Calculated properties

r2SCAN+rVV10 predicts that the reaction PH3(g) → PH2* + H* (dissociative adsorption) at two bonded surface atoms (bare C and bare C) on otherwise H-terminated diamond (110) surface (in-plane supercell area 1.07 nm²) has a Bader charge of reacting P (TS) of 0.99 e and a Bader charge of reacting H (TS) of -0.04 e.